With r2SCAN, we obtain for the (10-11) surface plane of MgB9N (R-3m) (terminated by 3 B over B, from the bulk band edges) an ionization potential of 5.2 eV.
Calculations on the (101) surface of LiTa3O8 (P21/c) (ending in 8 O over LiTa3, from the bulk band edges) with HSE06 yield an ionization potential of 9.9 eV.
With r2SCAN, we obtain for the (110) surface plane of BaMg2Ti2O7 (Imm2) (terminated by half a layer of Ba over O, from the bulk band edges) an ionization potential of 4.5 eV.
Calculations on the (10-14) surface plane of Ba2NiTeO6 (R-3m) (terminated by half a layer of Ba over O, from the bulk band edges) with HSE06 yield an ionization potential of 5.3 eV.
Calculations on the (10-10) surface plane of Pr3WO6(BO3) (P63) (terminated by 2 O over O, from the bulk band edges) with r2SCAN (remark: 4f levels left out) yield an ionization potential of 7.5 eV.
With HSE06, we obtain for the (010) surface plane of Na2CrO4·4H2O (P21/c) (terminated by OH over H, from the bulk band edges) an ionization potential of 8.1 eV.
Calculations on the (11-1) surface of PtP2O7 (P21/c) (ending in O over O (out of 3 O), O, P, PO2, O, 2 O (out of 3 O) and O, from the bulk band edges) with r2SCAN yield an ionization potential of 9.6 eV.
With r2SCAN, we obtain for the (101) surface plane of scheelite-type rubidium perrhenate (terminated by O over O, Re and O, from the bulk band edges) an ionization potential of 9.0 eV.